DFT results

Task: estimate the BLYP result for a neutral missing titanium atom (VTi) (site 2 of 4) in Ti3NbC2N2 [Pm] (32 atoms per supercell).
Answer: density of states N(E) averaged over approximately EF ± 0.4 eV 0.309 states/eV per atom

Task: estimate the r2SCAN+D3(BJ)-ATM result for Sc8As3Se4 [C2/m].
Answer: density of states N(E) averaged over approximately EF ± 0.4 eV 0.461 states/eV per atom